Simulation summary

Q: What does r2SCAN give for stannite Cu2ZnGeS4 (I-42m)?
A: The formation energy is -0.56 eV atom⁻¹.

Task: estimate the HSE06 result for Bi<sub>4</sub>O<sub>7</sub> (P-1).
Answer: formation energy -1.01 eV atom⁻¹

Task: estimate the r2SCAN result for ScW<sub>2</sub>N<sub>4</sub> (Pnnm).
Answer: formation energy -1.05 eV atom⁻¹

Task: estimate the r²SCAN+rVV10 result for AgHf3Te6 (P-31m).
Answer: formation energy -0.82 eV atom⁻¹

Q: What does r²SCAN+rVV10 give for SrTe (P6<sub>3</sub>/mmc)?
A: The formation energy is -1.85 eV atom⁻¹.

Task: estimate the HSE06+D3 result for ZnBeTe2 (Pna21).
Answer: formation energy -0.48 eV atom⁻¹

Q: What does r2SCAN give for BeGe20Si10N40 (Pm)?
A: The formation energy is -0.52 eV atom⁻¹.

Task: estimate the r2SCAN result for BaLa<sub>2</sub>Si<sub>28</sub>N<sub>40</sub> (P1).
Answer: formation energy -1.29 eV atom⁻¹

Q: What does r²SCAN+U give for NiIn<sub>3</sub>V<sub>4</sub>O<sub>16</sub> (P-1)?
A: The formation energy is -2.07 eV atom⁻¹.

Task: estimate the r²SCANh result for Ga32As8P23N (I-42m).
Answer: formation energy -0.51 eV atom⁻¹

Task: estimate the r2SCAN result for VMn8Si2B9 (Cmcm).
Answer: formation energy -0.46 eV atom⁻¹

Task: estimate the r2SCAN result for Au<sub>3</sub>Ti<sub>8</sub>N<sub>6</sub> (P6<sub>3</sub>/mmc).
Answer: formation energy -1.51 eV atom⁻¹